Compound & Symmetry & Functional & Remark & Longitudinal sound velocity vl (polycrystalline) [km/s] & Transverse wave speed cT in a polycrystalline solid [km/s] & Debye temperature from elastic constants [K] \\
\hline
AgNi4Sc & F-43m & DFT (PBEsol) & - & 5.855 & 3.199 & 455.3 \\
InAl4N5 & Imm2 & DFT (PBEsol) & - & 8.669 & 4.882 & 719.9 \\
Li9NSe3 & Pm-3m & PET-OMat-S (machine-learned potential) & - & 5.348 & 3.267 & 441.3 \\
NiPd2PtV8 & C2/m & DFT (PBEsol) & - & 5.721 & 2.547 & 362.3 \\
SrCaB4C4 & I422 & SG4 & - & 9.000 & 5.428 & 803.2 \\
LuScZnIn & I4/mmm & hybrid DFT (HSE06) & - & 4.016 & 2.284 & 270.2 \\
Ca2AlSi3 & Imm2 & DFT (PBEsol) & - & 6.798 & 4.058 & 488.2 \\
Zr3Ti3MnCo2Pd3 & Cmm2 & DFT (PBEsol) & doubtful: it relaxed to a cell whose proportions differ from the given one's by over 8% & 5.262 & 2.357 & 319.8 \\
Rh10ScZr & C2/m & DFT (PBEsol) & - & 6.034 & 3.340 & 455.8 \\
AlHfIrRu & F-43m & DFT (LDA) & - & 5.409 & 2.982 & 403.5 \\
ordered MnIn0.5Ga0.5 & P4/mmm & DFT (PBEsol) & - & 5.010 & 2.747 & 374.5 \\
AsBa2Ge2PRh4 & Amm2 & DFT (PBEsol) & - & 4.335 & 2.450 & 296.5 \\
BiCsNa2 & Fm-3m & SOGGA & - & 2.469 & 1.399 & 144.2 \\
AuCo2Cu & P4/mmm & DFT (PBEsol) & - & 4.808 & 2.393 & 345.2 \\
F8HgSr3 & Pm-3m & DFT (LDA) & - & 4.831 & 2.331 & 317.8 \\
ordered TaGe0.5Si1.5 & C2 & DFT (PBEsol) & - & 5.785 & 3.380 & 455.0 \\